DFT results

Crystal	Space group	Theory	Result
K₂PbPuTe₄ (potassium lead plutonium telluride)	P2/m, no. 10	r²SCAN+rVV10	volume 36.7 Å³/atom
Co₂Ni₁₃ intermetallic	P1̄, no. 2	DFT (r2SCAN)	electrons per atom (filled shells, Co 3d) 7.7; band centre from the Fermi level (filled shells, Co 3d) -2.95 eV; electrons per atom (filled shells, Ni 3d) 8.8; band centre from the Fermi level (filled shells, Ni 3d) -2.40 eV
SrPd₄In₆ intermetallic	I4̄2m, no. 121	DFT (r2SCAN)	colour CIELAB (L*) 82; colour CIELAB (a*) -3; colour CIELAB (b*) 1; colour CIELAB (C*) 3
Y₄Sb₂Te	I4̄2d, no. 122	r²SCAN+rVV10	mean Bader basin volume (Y) 18.1 Å³; mean Bader basin volume (Sb) 40.2 Å³; mean Bader basin volume (Te) 38.6 Å³